Calculated properties

Compound; Case; Method; Remark; Isotropic ¹⁴N hfcc [MHz]; Dipolar hyperfine coupling T of ¹⁴N (A∥ = A_iso + 2T) [MHz]
w-AlN; hydrogen–magnesium complex (Hᵢ–Mg_{Al}), charge +1, spin 1/2, about Cs symmetry, nucleus: N with 3 Al at 1.91 Å and 1 Mg at 2.23 Å, with the most spin; r2SCAN on HSE06 geometries; in a test radical the isotropic part was over 25% off the all-electron value; 26.5; 23.6